Calculated properties

TaZr2C3(10-10) (P-3m1), 5.6 Å film; DFT-r2SCAN; electron work function: 3.50 eV
BiSb3Se6 (Cm), nanosheet, 2 layers; r²SCAN+D3(BJ); mean nearest-neighbour distance: 2.792 angstrom; separation of the outermost nuclei along the surface normal: 16.66 angstrom; mean interlayer d-spacing: 9.735 angstrom
full-Heusler Pd2LiGe, Co_Pd center, 1 in 16; DFT-PBEsol; substitution energy E_sub: 1.00 eV
Mo5W3N8 (P-6m2), S_N center (site 4 of 4), 4.17% S; DFT (LDA); density of states within about 0.4 eV of the Fermi energy: 0.430 states/eV per atom
KRbCl2(1 1 0) (P4/mmm), 9.8 Å film; HSE06@PBE; valence band maximum below the vacuum level: 7.08 eV
Mo12CoPtAl2 (Fm-3); MACE-MPA-0 (machine-learned potential); GH: 91.27 GPa; modulus of elasticity (Hill average): 244.1 GPa; largest normal-mode wavenumber at the simulation cell's Brillouin-zone center: 309.9 cm-1; ΔH_mix relative to Mo6PtAl (Pm-3) and Mo6CoAl (Pm-3): 4.191 meV per atom
RuIrSi4 (R-3m), (11-20) surface, 3.8 Å film; DFT-PBEsol; surface energy σ: 1.55 J/m2
NiRu3(1 1 0) (Pmmm), 8.6 Å film; DFT-PBEsol; surface energy σ: 2.56 J/m2
double perovskite WCoBa2O6, In_Co center, 1 in 4; DFT-PBEsol; a-axis length: 8.091 angstrom; ⟨dNN⟩ (dopant site, 6-fold coordination): 2.111 angstrom; atomic volume change ΔΩ/Ω0: 2.638 %
MnCo3PtNi3 (P-4m2); DFT-PBEsol; density of states within about 0.4 eV of the Fermi energy: 1.320 states/eV per atom; spin polarisation of the electronic states near the Fermi level: -28.38 %; maximum local spin moment: 2.693 μB
BiSbS2I2 (Pmn21); r²SCAN+D3(BJ); mean atomic volume: 30.6 Å^3/atom
Ru6NbTa (P4/mmm), V_Nb (q = 0) center, 32-atom cell, from the pure elements; PET-MAD-S 1.6 (machine-learned potential); formation energy: 4.33 eV
AlGaNP(11-20) (P3m1), 8.7 Å film; DFT (LDA) (remark: doubtful: it includes the strain energy of another functional's geometry); surface energy σ: 0.57 J/m2
HfSrTe6 (Amm2), nanosheet, 1 layer; PBE+D3(BJ); density of states within about 0.2 eV of the Fermi energy: 0.345 states/eV per atom
SnGeS2Se2 (Pm); LDA+SOC (remark: doubtful: the gap is so narrow that the bands may be crossed or inverted); calculated direct band gap: 0.259 eV
Pt6Ti2Si7Ge (Cm), middle pair; DFT-PBE; density of states within about 0.4 eV of the Fermi energy: 0.505 states/eV per atom; pair interaction energy (negative = attractive): 0.078 eV
In6P5As (C222), neutral In vacancy (next to 4 P), 24-atom cell, from the pure elements; DFT-r2SCAN; formation energy: 4.70 eV
SnSSe (Imma), Sn_Se (q = 0) center, 24-atom cell, from the pure elements; DFT-r2SCAN; formation energy: 1.58 eV
zinc-blende cadmium selenide(1 1 0) (F-43m), 10.9 Å film; HSE06@PBE; CBM depth below vacuum: 4.27 eV [measured: CdSe (wurtzite, P63mc): electron affinity = 4.95 eV (300 K)]
Ni2Co4Rh(11-20) (R3m), 5.1 Å film; DFT-PBE; surface energy σ: 2.25 J/m2
SnPb2SeTe2(10-10) (P-3m1), 11.8 Å film; DFT-HSE06; calculated energy band gap: 0.80 eV
AlInN2(11-20) (P3m1), 9.9 Å film; HSE06@PBE; valence band maximum below the vacuum level: 6.07 eV
GeSiC(11-20) (P3m1), 6.7 Å film; DFT-PBEsol; density of states within about 0.2 eV of the Fermi energy: 0.275 states/eV per atom
Rb3Cs3Cl3IBr2 (Cmm2); DFT-HSE06; calculated direct band gap: 5.504 eV